Simulation summary

ordered ScHf₁.₅Ti₃.₅N₆ (P3̄m1, No. 164) was studied in r2SCAN, where its width of the transparency window above the lowest plasmon equals 0.00 eV, its hyperbolic window width ΔE equals 0.00 eV, its C* value in CIELAB colour space equals 63, its CIELAB lightness equals 88, its a* (CIE 1976 L*a*b*) equals -7 and its b* equals 62.
Li₅ZnAlSn (R3m, No. 160) was studied in r2SCAN, where its width of the transparency window above the lowest plasmon equals 0.00 eV, its hyperbolic window width ΔE equals 0.00 eV, its C* value in CIELAB colour space equals 16, its CIELAB lightness equals 60, its a* (CIE 1976 L*a*b*) equals 3 and its b* equals -15.
PbLu₂O₂ (I4/mmm, No. 139) was studied in r2SCAN+rVV10, where its width of the transparency window above the lowest plasmon equals 0.34 eV, its hyperbolic window width ΔE equals 2.08 eV, its C* value in CIELAB colour space equals 51, its CIELAB lightness equals 78, its a* (CIE 1976 L*a*b*) equals 6 and its b* equals 51.
Ca₂ThS₃ (P3̄m1, No. 164) was studied in r2SCAN, where its width of the transparency window above the lowest plasmon equals 0.00 eV, its hyperbolic window width ΔE equals 0.24 eV, its C* value in CIELAB colour space equals 42, its CIELAB lightness equals 56, its a* (CIE 1976 L*a*b*) equals 25 and its b* equals 33.
KBi (P4/mmm) was studied in r2SCAN, where its width of the transparency window above the lowest plasmon equals 0.21 eV, its hyperbolic window width ΔE equals 2.74 eV, its C* value in CIELAB colour space equals 1, its CIELAB lightness equals 87, its a* (CIE 1976 L*a*b*) equals 0.00 and its b* equals -1.
CuAu-type LiBi was studied in r2SCAN, where its width of the transparency window above the lowest plasmon equals 0.00 eV, its hyperbolic window width ΔE equals 1.17 eV, its C* value in CIELAB colour space equals 7, its CIELAB lightness equals 86, its a* (CIE 1976 L*a*b*) equals 7 and its b* equals 0.00.
Within r2SCAN, TaSeS (P6₃mc, No. 186) is found to have a width of the transparency window above the lowest plasmon of 0.63 eV, a hyperbolic window width ΔE of 0.35 eV, a b* of -3, a minimum plasma energy over polarizations of 0.80 eV, a daylight transmittance at a film thickness of 200 nm of 2 % and a −Re(ε)/Im(ε) at a wavelength of 633 nm of 0.00.
Within r2SCAN, Y2CuO2 (I4/mmm) is found to have a width of the transparency window above the lowest plasmon of 0.00 eV, a hyperbolic window width ΔE of 1.42 eV, a C* value in CIELAB colour space of 8, a CIELAB lightness of 54, an a* (CIE 1976 L*a*b*) of -1 and a b* of -8.
Within r2SCAN, NaZrS2 (R-3m) is found to have a width of the transparency window above the lowest plasmon of 0.79 eV, a hyperbolic window width ΔE of 1.18 eV, a C* value in CIELAB colour space of 25, a CIELAB lightness of 42, an a* (CIE 1976 L*a*b*) of 1 and a b* of -25.
Ta3O7 (I-4m2) was studied in r2SCAN+rVV10, where its width of the transparency window above the lowest plasmon equals 2.54 eV, its hyperbolic window width ΔE equals 0.31 eV, its C* value in CIELAB colour space equals 29, its CIELAB lightness equals 34, its a* (CIE 1976 L*a*b*) equals 29 and its b* equals 2.
Within r2SCAN, K₃AuHgC₁₆ (P6̄m2, No. 187) is found to have a width of the transparency window above the lowest plasmon of 0.10 eV, a hyperbolic window width ΔE of 0.71 eV, a C* value in CIELAB colour space of 19, a CIELAB lightness of 49, an a* (CIE 1976 L*a*b*) of -13 and a b* of -14.
Within r2SCAN+rVV10, Li₄AgI (R3̄m, No. 166) is found to have a width of the transparency window above the lowest plasmon of 0.00 eV, a hyperbolic window width ΔE of 0.84 eV, a C* value in CIELAB colour space of 26, a CIELAB lightness of 84, an a* (CIE 1976 L*a*b*) of -1 and a b* of 26.
Cs₂PtSn₂ (Cmmm, No. 65) was studied in r2SCAN+rVV10, where its width of the transparency window above the lowest plasmon equals 0.00 eV, its hyperbolic window width ΔE equals 1.47 eV, its C* value in CIELAB colour space equals 8, its CIELAB lightness equals 51, its a* (CIE 1976 L*a*b*) equals 0.00 and its b* equals -8.
fluorite-type AuAl₂ was studied in r2SCAN, where its width of the transparency window above the lowest plasmon equals 0.00 eV, its hyperbolic window width ΔE equals 0.00 eV, its CIELAB lightness equals 65, its b* equals 4, its minimum plasma energy over polarizations equals 7.72 eV and its −Re(ε)/Im(ε) at a wavelength of 633 nm equals 2.69.
K₂Au (Cmcm, No. 63) was studied in r2SCAN, where its width of the transparency window above the lowest plasmon equals 0.80 eV, its hyperbolic window width ΔE equals 0.00 eV, its C* value in CIELAB colour space equals 39, its CIELAB lightness equals 49, its a* (CIE 1976 L*a*b*) equals 14 and its b* equals 37.
Within r2SCAN+rVV10, Y₂C₂S (C2/m, No. 12) is found to have a width of the transparency window above the lowest plasmon of 0.00 eV, a hyperbolic window width ΔE of 1.44 eV, a C* value in CIELAB colour space of 5, a CIELAB lightness of 73, an a* (CIE 1976 L*a*b*) of -3 and a b* of 4.
Within r2SCAN+rVV10, Sr₂TaO₄ (I4/mmm, No. 139) is found to have a width of the transparency window above the lowest plasmon of 2.97 eV, a hyperbolic window width ΔE of 0.18 eV, a C* value in CIELAB colour space of 36, a CIELAB lightness of 40, an a* (CIE 1976 L*a*b*) of 29 and a b* of 20.
NaNb₂Te₄ (P3m1, No. 156) was studied in r2SCAN, where its width of the transparency window above the lowest plasmon equals 0.52 eV, its hyperbolic window width ΔE equals 0.04 eV, its C* value in CIELAB colour space equals 11, its CIELAB lightness equals 69, its a* (CIE 1976 L*a*b*) equals -6 and its b* equals 9.
Within r2SCAN, CaBiI (Cmcm) is found to have a width of the transparency window above the lowest plasmon of 0.03 eV, a hyperbolic window width ΔE of 2.05 eV, a C* value in CIELAB colour space of 38, a CIELAB lightness of 73, an a* (CIE 1976 L*a*b*) of 10 and a b* of 37.
LiPdAl₂ (Fm3̄m, No. 225) was studied in r2SCAN, where its width of the transparency window above the lowest plasmon equals 0.00 eV, its hyperbolic window width ΔE equals 0.00 eV, its C* value in CIELAB colour space equals 27, its CIELAB lightness equals 57, its a* (CIE 1976 L*a*b*) equals 8 and its b* equals -26.
ordered Ba₀.₅Ca₀.₅NbO₃ (Imm2, No. 44) was studied in r2SCAN, where its width of the transparency window above the lowest plasmon equals 0.48 eV, its hyperbolic window width ΔE equals 0.00 eV, its C* value in CIELAB colour space equals 56, its CIELAB lightness equals 38, its a* (CIE 1976 L*a*b*) equals 53 and its b* equals 20.
Within r2SCAN, Sc3TlB (Pm-3m) is found to have a width of the transparency window above the lowest plasmon of 0.00 eV, a hyperbolic window width ΔE of 0.00 eV, a CIELAB lightness of 74, a minimum plasma energy over polarizations of 2.84 eV and a −Re(ε)/Im(ε) at a wavelength of 633 nm of 0.00.
Within r2SCAN, ThC2 (I4/mmm) is found to have a width of the transparency window above the lowest plasmon of 0.06 eV, a hyperbolic window width ΔE of 0.00 eV, a C* value in CIELAB colour space of 27, a CIELAB lightness of 91, an a* (CIE 1976 L*a*b*) of 3 and a b* of 26.
AlB2-type CaB₂ was studied in r2SCAN, where its width of the transparency window above the lowest plasmon equals 0.00 eV, its hyperbolic window width ΔE equals 0.61 eV, its C* value in CIELAB colour space equals 19, its CIELAB lightness equals 64, its a* (CIE 1976 L*a*b*) equals 7 and its b* equals -18.
Within r2SCAN+rVV10, Sr2AgO3 (Immm) is found to have a width of the transparency window above the lowest plasmon of 0.77 eV, a hyperbolic window width ΔE of 1.85 eV, a C* value in CIELAB colour space of 29, a CIELAB lightness of 54, an a* (CIE 1976 L*a*b*) of 23 and a b* of 16.
HgTaS₂ (P6₃/mmc, No. 194) was studied in r2SCAN+rVV10, where its width of the transparency window above the lowest plasmon equals 0.55 eV, its hyperbolic window width ΔE equals 0.66 eV, its C* value in CIELAB colour space equals 7, its CIELAB lightness equals 66, its a* (CIE 1976 L*a*b*) equals -1 and its b* equals 7.
Within r2SCAN, KCaBe₄As₄ (Cmmm, No. 65) is found to have a width of the transparency window above the lowest plasmon of 1.36 eV, a hyperbolic window width ΔE of 1.36 eV, a C* value in CIELAB colour space of 14, a CIELAB lightness of 48, an a* (CIE 1976 L*a*b*) of -4 and a b* of -13.
Within r2SCAN, Hf₂TaN₄ (I4/mmm, No. 139) is found to have a width of the transparency window above the lowest plasmon of 0.00 eV, a hyperbolic window width ΔE of 0.00 eV, a C* value in CIELAB colour space of 8, a CIELAB lightness of 61, an a* (CIE 1976 L*a*b*) of -6 and a b* of -5.
K₂Ag₃Cl (P321, No. 150) was studied in r2SCAN, where its width of the transparency window above the lowest plasmon equals 0.00 eV, its hyperbolic window width ΔE equals 1.45 eV, its C* value in CIELAB colour space equals 8, its CIELAB lightness equals 85, its a* (CIE 1976 L*a*b*) equals -1 and its b* equals 8.
Within r2SCAN, LiCuS4 (P21/c) is found to have a width of the transparency window above the lowest plasmon of 0.00 eV, a hyperbolic window width ΔE of 0.00 eV, a C* value in CIELAB colour space of 26, a CIELAB lightness of 39, an a* (CIE 1976 L*a*b*) of 24 and a b* of -11.
Na₇InS₃ (I4/mmm, No. 139) was studied in r2SCAN+rVV10, where its width of the transparency window above the lowest plasmon equals 0.95 eV, its hyperbolic window width ΔE equals 1.37 eV, its C* value in CIELAB colour space equals 39, its CIELAB lightness equals 55, its a* (CIE 1976 L*a*b*) equals 27 and its b* equals 28.
CaIn2Te3 (Immm) was studied in r2SCAN+rVV10, where its width of the transparency window above the lowest plasmon equals 0.06 eV, its hyperbolic window width ΔE equals 0.21 eV, its C* value in CIELAB colour space equals 2, its CIELAB lightness equals 70, its a* (CIE 1976 L*a*b*) equals -2 and its b* equals 0.00.